Computed values

Task: estimate the r²SCAN result for the (111) surface of LiIn2Ga4 in Fmmm.
Answer: WF 4.17 eV

Task: estimate the r²SCAN result for Li2MgMn3GeAs2 in Cmme.
Answer: net spin moment 0.00 μB/atom

Task: estimate the r2SCAN+rVV10 result for a wurtzite aluminum phosphide(10-10) slab in P6_3mc, hexagonal.
Answer: specific surface energy 1.04 J m-2

Task: estimate the r²SCAN result for Mg6 Ni1 O9 Zn2 in P-3m1, trigonal.
Answer: net spin moment 0.00 μB/atom

Q: What does r²SCAN give for Ba1 Cu1 Pt2 in R-3m, rhombohedral?
A: The mean atomic volume is 23.6 A^3/atom.

Task: estimate the r²SCAN result for Al14 La6 Sb19 Sn20 in P-3m1, trigonal.
Answer: ΔHf -0.40 eV/atom

Q: What does r²SCAN give for BeCo2N2 in Pm?
A: The largest local moment is 2.01 Bohr magnetons and the saturation magnetic polarisation Js is 0.00 T.

Task: estimate the r2SCAN+rVV10 result for CsXeF5 in Pnma.
Answer: theoretical energy gap 3.99 eV

Q: What does r2SCAN+rVV10 give for Ir1 P1 Se1 in Pca2_1, orthorhombic?
A: The rigidity modulus is 124 GPa and the modulus of elasticity is 306 GPa.

Q: What does PBEsol give for Po4 Sr1 Te3 in Pm-3m, cubic?
A: The net spin moment is 0.00 μB/atom.

Q: What does PBEsol give for Pd8 S1 Si1 in P-4, tetragonal?
A: The bulk modulus is 185 GPa.

Task: estimate the r²SCAN result for As1 Cd1 Sb1 in I2_12_12_1, orthorhombic.
Answer: density ρ 6.03 g/cm3, formation energy with respect to competing phases 4 meV per atom and crystal binding energy relative to isolated atoms 2.27 eV/atom

Task: estimate the r2SCAN+rVV10 result for a Be1 I4 Sr1(100) slab in I4_1/amd, tetragonal.
Answer: specific surface energy 0.16 J m-2

Task: estimate the a learned potential, harmonic, on a structure that the potential relaxed and DFT didn't result for Fe3 Na4 O16 P4 Sr1 in P2_1/c, monoclinic.
Answer: lowest Γ-point optical phonon frequency from a machine-learned potential (negative if imaginary) 31 cm^-1, MLIP highest zone-center phonon frequency without the non-analytical correction 1182 cm^-1, minimum phonon frequency over cell-doubling q-points with a machine-learned interatomic potential (negative values denote imaginary frequencies) 17 cm^-1, wavenumber of the largest imaginary mode from a machine-learned force field (written as negative, 0 if absent) 0 cm^-1, MLIP maximum phonon frequency 1187 cm^-1 and average phonon frequency from a machine-learning interatomic potential 429 cm^-1

Task: estimate the r²SCAN result for an Ag1 Ca1 La1 S1 Se2(011) slab in Cmcm, orthorhombic.
Answer: specific surface energy 0.52 J m-2

Q: What does r²SCAN give for BeP2N4 in I-42d?
A: The net spin moment is 0.00 μB/atom.